Calculated properties

Compound & Space group & Case & Theory & Remark & Result \\
\hline
chlorinated ($\bar{1}$11) facet of m-HfO$_2$ carrying 9.2 Cl per square nanometre & - & reaction Hf(OiPr)3* + Cl* + iPrOH(g) → Hf(OiPr)4* + HCl(g) at a top Hf atom (originally bonded to 4 O and 3 Cl), 1.31 nm² cell & r²SCAN+rVV10 & not checked against measurements; a state may be metastable; includes the strain of a crowded layer; may include a rearrangement of the surface & ligand-uptake reaction energy 0.71 eV \\
the reaction Al(CH3)2Cl* → Al(CH3)Cl* + CH3* on Al/Ni-terminated NiAl(110) precovered with 3.0 (EtCp) per nm² & - & 1.64 nm² cell & RPBE//rev-vdW-DF2 & it binds differently on the clean surface; the clean surface's cell may differ in width & change in apparent activation energy relative to the clean surface, both measured from the gas phase 1.62 eV \\
amorphous InGaZnO_x (In/Ga/Zn molar ratio 3/1/1) & - & O atom (bonded to 2 In and 2 Ga; 2.82 Å from the defect) at interstitial H (charge +1; as a hydroxyl; nearest metals Zn at 2.2 Å, In at 2.4 Å, In at 2.6 Å, Ga at 2.6 Å and In at 2.9 Å) & LAK on r²SCAN geometries & such values missed their lab check; a learned potential made the glass & ¹⁷O quadrupolar coupling constant C_Q -1.70 MHz \\
Ge dangling bond backed by Ge_2O, with added SH, in the interface region of HfO$_2$ on a Ge(001) substrate & - & 0.3 Å into the Ge from interface 2, the lower (001) face of Ge against HfO2 & HISS & one site in one model; the site was built around H, so may be tight; a lower structure may be missing; not checked against measurements & binding energy with respect to a gas-phase SH radical, positive when bound, with charge q = +1 before and after 1.28 eV \\
Mo (molybdenum) & #229 & freestanding 4.91 nm thick membrane with (110) surface orientation, made, 22 atomic layers, 300 K, current along [1-1-1] & PBEsol on rescaled r²SCAN geometries & not checked against measurements & G$_{ball}$/W (ΔE$_F$ = -0.2 eV) 76.6 G₀/nm; G$_{ball}$/W (ΔE$_F$ = -0.1 eV) 78.0 G₀/nm; G$_{ball}$/W (ΔE$_F$ = +0.1 eV) 85.5 G₀/nm; G$_{ball}$/W (ΔE$_F$ = +0.2 eV) 93.6 G₀/nm \\
clean, OH-free siloxane surface of α-quartz SiO$_2$(0001) & - & reaction SiH2(NEt2)2 → SiH2(NEt2)* + NEt2* (dissociative adsorption), 1.44 nm² cell & RPBE//r²SCAN+rVV10 & not checked against measurements; another bond may react more easily; may be largely strain & energy of reaction from isolated reactants to product 4.76 eV \\
bare bixbyite Sc$_2$O$_3$(111) surface & - & reaction Sc(Me2amd)3* + 3 H* (on O) → Sc vacancy holding 3 H + Sc(Me2amd)3(g) (Me2amd = N,N'-dimethylacetamidinate) at a top Sc atom (originally bonded to 5 O), 1.67 nm² cell & r²SCAN+rVV10 & not checked against measurements; a state may be metastable & ΔE$_{des}$ of the etch product 3.28 eV \\
cristobalite-like germanium diselenide & #122 & lithium interstitial (Li$_\text{i}$) & r²SCAN+rVV10 with HSE06 band edges & the carriers may be the host's own; a lower state may be missing; a further charge may be stable & only stable charge state 1 e \\
a single Ir adatom at an A step (with a square microfacet) of Ti(0001) & - & - & transition-state theory on RPBE with PBEsol's prefactor & the same calculation in r2SCAN+rVV10 missed its lab check on barriers; the adatom is metastable, as it's lower once it enters or rearranges the surface & terrace hopping rate per path at 25 °C 1.7e+07 s⁻¹; terrace hopping rate per path at 100 °C 1.8e+08 s⁻¹; terrace hopping rate per path at 250 °C 2.6e+09 s⁻¹; terrace hopping rate per path at 400 °C 1.2e+10 s⁻¹ \\
Si self-diffusion along the Σ7 (321)[-111] symmetric tilt grain boundary in diamond-cubic Si & - & charge 0 & DFT-PBEsol & not checked against measurements & Q = E$_f$ + E$_m$ along [$\bar{1}$11] (E$_f$ = 0 if no defect must form) 2.33 eV; Q = E$_f$ + E$_m$ along [1$\bar{4}$5] (E$_f$ = 0 if no defect must form) 2.43 eV \\
non-crystalline Ga-Zn oxide of metal composition Ga:Zn = 2:1 & - & O atom (bonded to 2 Ga and 1 Zn; 2.69 Å from the defect) at an O vacancy (charge 0; the missing O was bonded to 3 Ga; nearest metals Ga at 1.3 Å, Ga at 1.8 Å, Ga at 2.9 Å, Zn at 3.4 Å and Ga at 3.5 Å) & HSE06 on r²SCAN geometries & such values missed their lab check; a learned potential made the glass; includes a lasting rearrangement of the glass; the sign means little, as η is near 1 & ¹⁷O quadrupolar coupling constant C_Q -5.18 MHz \\
non-crystalline In-Zn oxide of metal composition In:Zn = 5:1 & - & O atom (bonded to 3 In; to 4 In without the defect; 3.05 Å from the defect) at an O vacancy (charge +2; the missing O was bonded to 1 In and 2 Zn; nearest metals In at 2.2 Å, Zn at 2.3 Å, Zn at 2.5 Å, In at 3.2 Å and In at 3.7 Å) & LAK on r²SCAN geometries & such values missed their lab check; a learned potential made the glass & ¹⁷O quadrupolar coupling constant C_Q -3.62 MHz \\
gaseous NiF(iPr-amd) & - & name: (N,N'-diisopropylacetamidinato)fluoronickel & binary-encounter-Bethe (BEB) theory on Hartree-Fock orbitals with an ωB97M-V threshold & not checked against measurements & electron-impact ionization rate constant (Maxwellian EEDF, T$_e$ = 2 eV) 5.5e-16 m³/s; electron-impact ionization rate constant (Maxwellian EEDF, T$_e$ = 3 eV) 4e-15 m³/s; electron-impact ionization rate constant (Maxwellian EEDF, T$_e$ = 5 eV) 2.7e-14 m³/s; electron-impact ionization rate constant (Maxwellian EEDF, T$_e$ = 10 eV) 1.6e-13 m³/s \\
MgO (magnesium oxide) & - & titanium dopant on a magnesium site adjacent to the magnesium vacancy (Ti$_\text{Mg}$–V$_\text{Mg}$), charge +2, spin 1, about C2v symmetry, nucleus: O with 6 Mg at 2.08 to 2.14 Å, 2.94 Å from the atom with the most spin, mean of 2 alike & DFT-HSE06 & HSE06, which gave the structure, may spread the hole too far & isotropic ¹⁷O HFCC -1.07 MHz; A$_{dip}$(¹⁷O) (A∥ = A$_{iso}$ + 2A_dip) -2.72 MHz; oxygen-17 quadrupole coupling constant (QCC) -0.78 MHz; quadrupole asymmetry parameter 0.51; site spin magnetisation (Voronoi-cell integration) 0.030 electrons; PAW-sphere s spin population of the atom 0.001 electrons \\
ZrSiO4 & I41/amd & P on Si's site next to interstitial H, charge -1, spin 1/2, about C1 symmetry, nucleus: O with 1 Si at 1.61 Å and 2 Zr at 2.19 to 2.20 Å, 2.2 Å from the atom with the most spin & r²SCAN on HSE06 geometries & this charge is never the stable one; in a test radical the isotropic part was over 25% off the all-electron value & isotropic ¹⁷O HFCC 1.58 MHz; A$_{dip}$(¹⁷O) (A∥ = A$_{iso}$ + 2A_dip) -1.23 MHz \\
Rh (rhodium metal) & #225 & (11 9 $\bar{1}$)-oriented surface, unreconstructed, vicinal to (110) & LDA on rescaled PBEsol geometries & not checked against measurements & electron work function 4.97 eV \\
ZnSnO$_3$ (amorphous) & - & reaction Zn-O + NH3 → Zn-NH2 + H-O of one molecule with one Zn-O bond, at one 1.96 Å bond picked for a low product, with the attacked Zn bonded to 4 O, and the leaving O to 3 Zn and 1 Sn at angles of 98°, 109° and 148° to the bond, at the transition state & r²SCAN+rVV10 & a learned potential made the glass; other bonds change too; the attacked bond doesn't fully break & Bader effective charge of the Zn being attacked 1.31 e; net Bader charge on the departing O -1.27 e; Bader charge on the N atom of the molecule -1.47 e; partial charge (Bader) on the transferred H 0.53 e \\
transition state of the gas-phase oxidative addition Ir(MeCp) + H2S → IrH(MeCp)(SH) & - & triplet path & ωB97X-D3(BJ) & - & magnitude of the imaginary vibrational frequency 728 cm⁻¹; sum of Hirshfeld atomic charges Σq over the fragment from reactant 1 -0.16 e; N$_α$ − N$_β$ on the first reactant fragment 1.84 \\
the reaction Al(N(CH3)2)3* + RuCl4* → Al(N(CH3)2)3Cl* + RuCl3* on Al/Ru-terminated RuAl(110) & - & - & rev-vdW-DF2 & this method puts whole depositions too far uphill & reaction energy with each species adsorbed separately 0.63 eV \\
single Ti adatom at a close-packed step of Pt(100) & - & - & DFT-PBEsol & the adatom is metastable, as it's lower once it enters or rearranges the surface & step-foot site energy referenced to the terrace -0.336 eV \\
stibnite antimony sulfide & #62 & zinc dopant on an antimony site (Zn$_\text{Sb}$), on the 4c site with 6 S neighbours at a mean 2.84 Å & r²SCAN+rVV10 & - & net atomic charge of Zn from Bader analysis, defect charge state +1 0.97 e; net atomic charge of Zn from Bader analysis, defect charge state -1 0.93 e \\
6-cation-layer (01$\bar{1}$1) free-standing slab of La$_2$O$_3$ in the hexagonal P-3m1 phase & - & indexed on a 3.9 × 3.9 × 6.1 Å cell, 2×1 cell, with 1 × (O replaced by 2 Cl) on each face per 55 Å² cell & r²SCAN+rVV10 & not checked against measurements & average bond length in cation layer 1 from the surface (averaged over both surfaces) 2.489 Å; average bond length in cation layer 2 from the surface (averaged over both surfaces) 2.443 Å; average bond length in cation layer 3 from the surface (averaged over both surfaces) 2.448 Å \\
the gas-phase protolysis SiH2IN(CH3)2 + HI → SiHI2N(CH3)2 + H2 & - & - & PBE0-D3(BJ)//ωB97X-D3(BJ) & - & molar reaction enthalpy Δ$_r$H at T = 298 K -71.0 kJ mol⁻¹ \\
AlN (0001) slab carrying 0.75 F per top Al & - & reaction Al(OCH3)2* + F* + Si(CH3)3(OCH3)(g) → Al(OCH3)3* + SiF(CH3)3(g) at a top Al atom (originally bonded to 3 N and 3 F), 1.33 nm² cell & ωB97M-V//r²SCAN+rVV10 & not checked against measurements; a state may be metastable; the polar slab has an unscreened field & ligand-uptake reaction energy -0.48 eV \\